DFT results

compound, space group, system, method, remark, result
zinc-blende AlN, -, +0.75% equibiaxial strain in (111), PET-MAD-S 1.6 (machine-learned potential), -, E_strain 1.708 meV atom⁻¹; mean in-plane stress (negative in compression) 3.526 GPa
WCr₂B₃, Amm2, -1% equibiaxial strain in (001), PET-OMat-S (machine-learned potential), -, E_strain 3.176 meV atom⁻¹; mean in-plane stress (negative in compression) -5.620 GPa
Cs₂CuF₆, Fm3̄m, -4.5% equibiaxial strain in (001), DFT-PBEsol, doubtful, E_strain 3.585 meV atom⁻¹
ordered Ge₀.₇₅Si₀.₂₅, P3m1, under uniaxial strain of -1.5% in the [0001] direction, DFT-PBEsol, -, E_strain 2.767 meV atom⁻¹; σ_uniaxial (tensile > 0) -2.605 GPa
ordered Si₀.₆₂₅Ge₀.₃₇₅, P4̄3m, under uniaxial strain of -0.75% in the [110] direction, SevenNet-0 (machine-learned potential), -, E_strain 0.364 meV atom⁻¹; σ_uniaxial (tensile > 0) -0.722 GPa
PtNi₅, P2/m, +2.25% axial strain along [010] at fixed cross-section, MEAM (force field), -, E_strain 6.321 meV atom⁻¹; σ_uniaxial (tensile > 0) 7.347 GPa
WMoO6, Pmm2, -0.75% uniaxial strain along [001], DFT (LDA), -, E_strain 0.664 meV atom⁻¹; σ_uniaxial (tensile > 0) -2.105 GPa
grattarolaite (Fe₃PO₇), -, -0.75% equibiaxial strain in (0001), PET-OMat-S (machine-learned potential), not the ground state, E_strain 0.683 meV atom⁻¹; mean in-plane stress (negative in compression) -1.235 GPa
lanarkite-type Pb₂MoO₅, -, under uniaxial strain of -1% in the [010] direction, PET-OMat-S (machine-learned potential), -, E_strain 0.309 meV atom⁻¹; σ_uniaxial (tensile > 0) -0.532 GPa
MgAl₂H₈, -, "atomically thin sheet, +1% equibiaxial in-plane strain", DFT-r2SCAN, -, E_strain 0.230 meV atom⁻¹; average in-plane stress (tensile positive) 0.306 N/m
MnZn₃, P4/mmm, +1.5% equibiaxial strain in (100), PET-OMat-S (machine-learned potential), doubtful, E_strain 2.746 meV atom⁻¹; mean in-plane stress (negative in compression) 2.075 GPa
ordered GaP₀.₂₅As₀.₇₅, I4̄2m, -4.5% equibiaxial strain in (001), GFN1-xTB (tight binding), -, E_strain 30.12 meV atom⁻¹; mean in-plane stress (negative in compression) -4.872 GPa
HfSnS₂Se₂, P3m1, +2% equibiaxial strain in (0001), rev-vdW-DF2, -, E_strain 7.859 meV atom⁻¹; mean in-plane stress (negative in compression) 2.580 GPa
La₄Mn₃FeSi₄, Pmm2, +1.5% equibiaxial strain in (001), PET-OMat-S (machine-learned potential), -, E_strain 3.265 meV atom⁻¹; mean in-plane stress (negative in compression) 1.776 GPa
GaVC2, P3m1, +1% biaxial strain in the (0001) plane, DFT-PBE, -, E_strain 1.631 meV atom⁻¹; mean in-plane stress (negative in compression) 2.673 GPa
ordered Ga₀.₇₅Al₀.₂₅N, P3m1, +1% equibiaxial strain in (0001), PET-OMat-S (machine-learned potential), -, E_strain 2.926 meV atom⁻¹; mean in-plane stress (negative in compression) 4.042 GPa
ZrSi₂, Cmcm, +1.2% equibiaxial strain in (001), PET-OMAD-S (machine-learned potential), -, E_strain 3.157 meV atom⁻¹; mean in-plane stress (negative in compression) 2.531 GPa
TaNbMo₄P₆, Cm, -4.5% equibiaxial strain in (100), DFT-r2SCAN, -, E_strain 84.10 meV atom⁻¹; mean in-plane stress (negative in compression) -20.13 GPa
InSbTe3, -, "sheet, +3.2% biaxial strain in its plane", PBE+D3(BJ), -, E_strain 13.03 meV atom⁻¹; average in-plane stress (tensile positive) 2.126 N/m
ThPt₂Ge₂, P4/nmm, -1% equibiaxial strain in (001), PET-OMat-S (machine-learned potential), -, E_strain 1.391 meV atom⁻¹; mean in-plane stress (negative in compression) -1.130 GPa
In₂NAs, R3m, "(0001) plane strained biaxially by -3%, remaining dimensions unchanged", PET-OMat-S (machine-learned potential), -, E_strain 18.91 meV atom⁻¹; mean in-plane stress (negative in compression) -4.827 GPa
Ba₂TiPbO₆, Amm2, +3% equibiaxial strain in (001), SevenNet-0 (machine-learned potential), -, E_strain 17.02 meV atom⁻¹; mean in-plane stress (negative in compression) 5.631 GPa
SnSe, -, "atomically thin sheet, +3% equibiaxial in-plane strain", SevenNet-l3i5 (machine-learned potential), -, E_strain 8.728 meV atom⁻¹; average in-plane stress (tensile positive) 0.920 N/m
WTiCN, P3̄m1, +0.75% equibiaxial strain in (0001), SevenNet-l3i5 (machine-learned potential), -, E_strain 2.120 meV atom⁻¹; mean in-plane stress (negative in compression) 4.357 GPa